Simulation summary

At the DD-RSH-CAM with spin-orbit coupling level, GeSi5 (Pmma, No. 51) shows a calculated band gap Eg of 0.9 eV.